DFT results

* Zn2SnO4 (I-42d): Hartree-Fock computed E_gap 11.37 eV